First-principles data

Q: What does DFT-PBEsol give for a LaTeSe2O(100) slab (P4/nmm) (film 8.2 angstroms in thickness)?
A: The computed band gap is 0.00 eV.